Computed values

Q: What does HSE06 give for K2C2 (Pnma)?
A: The calculated band gap is 5.14 eV.

Task: estimate the r²SCAN+rVV10 result for monoclinic InSiI$_{5}$ (P2/c).
Answer: volume 49.0 Å³/atom

Task: estimate the PBE result for orthorhombic Ti$_{2}$LaNaO$_{6}$ (Pmma).
Answer: magnetic moment 0.00 μB/atom

Q: What does HSE06 give for tetragonal VNa$_{3}$O$_{4}$ (I$\bar{4}$2m)?
A: The calculated band gap is 5.58 eV.

Task: estimate the DD-r²SCANH with spin-orbit coupling result for orthorhombic MgLu$_{2}$S$_{4}$ (Pnma).
Answer: excess of the least direct gap over the band gap by DD-r2SCANH 0.00 eV

Q: What does r²SCAN give for rhombohedral TaLiN$_{2}$ (R$\bar{3}$m)?
A: The density is 8.61 g/cm³, the energy above competing phases is 47 meV/atom and the cohesive energy is 6.01 eV/atom.

Task: estimate the r²SCAN result for hexagonal AuFe$_{3}$Zr$_{2}$ (P6$_{3}$/mmc).
Answer: magnetic moment 0.00 μB/atom

Q: What does r²SCAN+U give for hexagonal MnSr$_{2}$SF$_{4}$ (P6$_{3}$/mmc)?
A: The density is 3.98 g/cm³ and the energy above competing phases is 34 meV/atom.